Simulation summary

[HSEsol] SrI2 [Pbca]: net spin moment = 0.00 μB per atom
[r2SCAN+U] CrFeLiF6 [P4_2nm]: volumetric mass density = 3.80 g/cm³, formation energy with respect to competing phases = -13 meV per atom
[r2SCAN+U] Li4GeV2SiO10 [P-4m2]: net spin moment = 0.00 μB per atom
[r2SCAN+U] MnLi2I4 [I-42m]: volume = 37.0 Å3/atom
[r2SCAN+rVV10] Re2NbSb [Fm-3m]: volumetric mass density = 14.90 g/cm³, crystal binding energy relative to isolated atoms = 6.23 eV/atom, D(EF) = 0.238 per eV per atom
[r2SCAN] SnMgCu2S4 [Pm]: volume = 18.6 Å3/atom
[r2SCAN] Pt4Cu5Al [P4/m]: calculated Eg = 0.00 eV
[r2SCAN+rVV10] TcO3F [P2_1/c]: calculated Eg = 2.88 eV
[r2SCAN+rVV10] Ni2Te [P-3m1]: volumetric mass density = 7.99 g/cm³, crystal binding energy relative to isolated atoms = 4.23 eV/atom, D(EF) = 0.604 per eV per atom
[r2SCAN] LiReOs2 [Fm-3m]: volume = 13.4 Å3/atom
[HSE06] BaSO4 [I41/amd]: calculated Eg = 7.70 eV
[r2SCAN+U] Fe2Ni2O5 [C2/m]: net spin moment = 0.00 μB per atom
[r2SCAN+rVV10] RhOCl [Pmmn]: net spin moment = 0.00 μB per atom
[r2SCAN+rVV10] Au2Pd3 [C2/m]: volumetric mass density = 15.10 g/cm³, formation energy with respect to competing phases = 7 meV per atom, crystal binding energy relative to isolated atoms = 4.27 eV/atom, D(EF) = 1.03 per eV per atom
[rev-vdW-DF2] TaCs2Cl6 [Fm-3m]: max. atomic moment = 0.54 μB, magnetization = 0.04 T, absolute value of the spin polarization at EF = 100 %, energy by which FM order is favored over the best competing order = 22 meV per magnetic atom
[r2SCAN] PdLi6Br6Cl2 [I4/mmm]: volumetric mass density = 3.68 g/cm³, formation energy with respect to competing phases = 43 meV per atom, crystal binding energy relative to isolated atoms = 3.13 eV/atom
[r2SCAN] CrMnAs [F-43m]: max. atomic moment = 3.91 μB, magnetization = 0.00 T, absolute value of the spin polarization at EF = 81 %, energy by which FM order is favored over the best competing order = -392.8 meV per magnetic atom; vs measured: CrMnAs (Cu2Sb type, P4/nmm): ordered moment = 3.14 μB (for Mn, M(II) site, mainly Mn)
[a learned potential, in random cells that it relaxed and DFT didn't] FeCuLuO4 [Cm], pair: Cu Fe: E_ord (MLIP) = -39 meV per atom
[r2SCAN] OsThGe3 [I4mm]: volumetric mass density = 10.79 g/cm³, crystal binding energy relative to isolated atoms = 5.64 eV/atom, D(EF) = 0.27 per eV per atom
[r2SCAN] CrV3Si8 [C222]: volume = 12.3 Å3/atom
[PBE] SrLa2Pt3Bi4 [I-42d]: volumetric mass density = 10.80 g/cm³, formation energy with respect to competing phases = 47 meV per atom, crystal binding energy relative to isolated atoms = 4.49 eV/atom, D(EF) = 1.08 per eV per atom
[r2SCAN+U] FeNiLa2O6 [R-3] (remark: the magnetic order is undecided): net spin moment = 0.60 μB per atom
[r2SCAN+rVV10] Nb2SeI5 [Cc]: net spin moment = 0.00 μB per atom
[PBEsol+DMFT at 600 K, paramagnetic] CoNiKF6 [P2/m], double counting: following, kelvin: 600: DMFT gap in the paramagnetic phase = 5.2 eV, largest long-lived local moment along one axis in paramagnetic DMFT = 3.8 μB, highest DMFT-calculated instantaneous local moment along the quantization axis = 3.86 μB
[rev-vdW-DF2] As2Te3 [Cm]: net spin moment = 0.00 μB per atom
[PBE] YbBe2N2 [Fddd]: net spin moment = 0.00 μB per atom
[r2SCAN+rVV10] Mg2Rb3Cl4F7 [I4/mmm]: volumetric mass density = 3.14 g/cm³, formation energy with respect to competing phases = 3 meV per atom, crystal binding energy relative to isolated atoms = 3.77 eV/atom
[PBE] LiB9 [P63/mmc]: calculated Eg = 0.00 eV
[r2SCAN] Cs2PuO4 [I4/mmm]: net spin moment = 0.00 μB per atom
[r2SCAN+U] Fe3CsO4 [I4_1/amd]: max. atomic moment = 3.70 μB, magnetization = 0.00 T, energy by which FM order is favored over the best competing order = -158 meV per magnetic atom
[DD-r2SCANH with spin-orbit coupling] KSbF6 [Ccce]: excess of the smallest direct bandgap over the fundamental bandgap at the DD-r2SCANH level = 0.02 eV
[HSEsol] Y2GeCl2 [P-3m1]: volume = 26.8 Å3/atom